{"formula": "Pb₂ZnF₆", "sg": "P3̄m1, no. 164", "xc": "DFT-HSE06", "calculated minimum vertical gap between the valence and conduction bands [eV]": 5.82, "ρ_calc [g/cc]": 8.07, "decomposition energy (negative if stable) [meV atom⁻¹]": 82}
{"formula": "GdBiThO₂", "sg": "I4mm, no. 107", "xc": "DFT-r2SCAN", "calculated minimum vertical gap between the valence and conduction bands [eV]": 0.78}
{"formula": "AlSeI", "sg": "Pmn2₁, no. 31", "xc": "DFT-HSE06", "calculated minimum vertical gap between the valence and conduction bands [eV]": 2.72}
{"formula": "SrCa₂Br₆", "sg": "P3̄1m, no. 162", "xc": "optB88-vdW", "calculated minimum vertical gap between the valence and conduction bands [eV]": 4.51}
{"formula": "tantalum pentaiodide", "sg": "P6₃/mmc, no. 194", "xc": "DFT-HSE06", "calculated minimum vertical gap between the valence and conduction bands [eV]": 2.34}
{"formula": "BiAlIrO₆", "sg": "P312, no. 149", "xc": "DFT-r2SCAN", "calculated minimum vertical gap between the valence and conduction bands [eV]": 0.09}
{"formula": "Li₃BeTeBr₃", "sg": "P3m1, no. 156", "xc": "DFT-HSE06", "calculated minimum vertical gap between the valence and conduction bands [eV]": 3.97}
{"formula": "metaboric acid", "sg": "P1, no. 1", "xc": "DFT-HSE06", "calculated minimum vertical gap between the valence and conduction bands [eV]": 8.67}